At the r2SCAN meta-GGA level, barium palladium copper phosphide (Ba2PdCuP2) (P-6m2, hexagonal) shows a resistivity times mean free path, ρλ (along c) of 9808 10⁻¹⁶ Ω m². According to r2SCAN meta-GGA, yttrium ruthenium copper carbide (YRu2Cu2C) (P4/mmm, tetragonal) (on the lattice of YRu2Zn2C) has a resistivity times mean free path, ρλ (along c) of 12.97 10⁻¹⁶ Ω m². At the r2SCAN meta-GGA level, hafnium nickel silicide (HfNi2Si2) (I4/mmm, tetragonal) (+1% uniaxial strain along [001]) shows a resistivity times mean free path, ρλ (along c) of 7.143 10⁻¹⁶ Ω m², an energy relative to the unstrained cell of 0.709 meV/atom and a uniaxial stress, positive in tension of 1.695 GPa. At the GGA-PBEsol level, intermetallic SrAu2Sn2 (I4/mmm, tetragonal) shows a resistivity times mean free path, ρλ (along c) of 18.85 10⁻¹⁶ Ω m². At the r2SCAN meta-GGA level, intermetallic Y4HfRu (P4/mmm, tetragonal) (on the lattice of Sc4HfRu) shows a resistivity times mean free path, ρλ (along c) of 19.60 10⁻¹⁶ Ω m². According to r2SCAN meta-GGA, lutetium rhodium germanide (Lu2Rh3Ge) (R-3m, rhombohedral) has a resistivity times mean free path, ρλ (along c) of 7.330 10⁻¹⁶ Ω m². At the r2SCAN meta-GGA level, intermetallic Zr2Mg (I4/mmm, tetragonal) (on the lattice of Zr2Cd) (remark: doubtful) shows a resistivity times mean free path, ρλ (along c) of 25.22 10⁻¹⁶ Ω m². At the GGA-PBEsol level, intermetallic Ta2WRu2 (I4mm, tetragonal) (on the lattice of Ta2WMo2) shows a resistivity times mean free path, ρλ (along c) of 9.616 10⁻¹⁶ Ω m². According to GGA-PBEsol, TiNiSi (P4/nmm) (on the lattice of ZrNiSi) has a resistivity times mean free path, ρλ (along c) of 33.57 10⁻¹⁶ Ω m². At the r2SCAN meta-GGA level, calcium zinc germanide (CaZnGe2) (R-3m, rhombohedral) shows a resistivity times mean free path, ρλ (along c) of 30.60 10⁻¹⁶ Ω m². According to GGA-PBEsol, SiSn (P3m1) has a resistivity times mean free path, ρλ (along c) of 154.2 10⁻¹⁶ Ω m². At the GGA-PBEsol level, AlB2-type scandium diboride shows a resistivity times mean free path, ρλ (along c) of 10.86 10⁻¹⁶ Ω m². At the GGA-PBEsol level, intermetallic LaScRh (P4/nmm, tetragonal) shows a resistivity times mean free path, ρλ (along c) of 8.182 10⁻¹⁶ Ω m². According to r2SCAN meta-GGA, intermetallic Hf2V3Rh (R-3m, rhombohedral) has a resistivity times mean free path, ρλ (along c) of 17.59 10⁻¹⁶ Ω m². At the r2SCAN meta-GGA level, intermetallic Hf3Ru2Pd (P4/mmm, tetragonal) shows a resistivity times mean free path, ρλ (along c) of 9.561 10⁻¹⁶ Ω m². At the r2SCAN meta-GGA level, intermetallic Y3In (P4/mmm, tetragonal) (remark: doubtful) shows a resistivity times mean free path, ρλ (along c) of 21.62 10⁻¹⁶ Ω m². According to r2SCAN meta-GGA, TiZrC2 (R-3m) has a resistivity times mean free path, ρλ (along c) of 24.12 10⁻¹⁶ Ω m². At the r2SCAN meta-GGA level, strontium iridium boride (SrIr3B2) (P6/mmm, hexagonal) shows a resistivity times mean free path, ρλ (along c) of 23.29 10⁻¹⁶ Ω m². According to r2SCAN meta-GGA, Sc3GeTe2 (P-3m1) (on the lattice of Y3GeTe2) has a resistivity times mean free path, ρλ (along c) of 28.98 10⁻¹⁶ Ω m². According to GGA-PBEsol, 2H-elemental silver has a resistivity times mean free path, ρλ (along c) of 8.666 10⁻¹⁶ Ω m². According to GGA-PBEsol, intermetallic YPdAu4 (R3m, rhombohedral) has a resistivity times mean free path, ρλ (along c) of 18.43 10⁻¹⁶ Ω m². At the GGA-PBEsol level, intermetallic Ca4AuGa (P4/mmm, tetragonal) (on the lattice of Sr4AuGa) shows a resistivity times mean free path, ρλ (along c) of 29.07 10⁻¹⁶ Ω m². At the r2SCAN meta-GGA level, La3GeS2 (P-3m1, trigonal) shows a resistivity times mean free path, ρλ (along c) of 23.77 10⁻¹⁶ Ω m². According to GGA-PBEsol, intermetallic Rh2CuAl3 (P-3m1, trigonal) has a resistivity times mean free path, ρλ (along c) of 8.532 10⁻¹⁶ Ω m².